Calculated properties

Calculations on a two-dimensional structure of MgWO4 (space group C2/c) (1-layer-thick film) with vdW-DF-cx yield an orientationally averaged effective hole mass (harmonic average) of 1.013 m_e.

With DFT-PBEsol, we obtain for Ag5Sn (space group Cmmm) a mean atomic volume of 17.6 Å3/atom.

Calculations on CaPtSn (space group P-62m) with r2SCAN+SOC (remark: doubtful: it includes the strain energy of another functional's geometry) yield a ΔHf of -0.93 eV/atom.

Calculations on a substitutional iridium impurity at the zinc site (Ir_Zn) in ZnTa2O6 (space group P42/mnm) (1 out of 4) with r2SCAN+rVV10 (remark: doubtful) yield a substitution energy E_sub of 4.18 eV.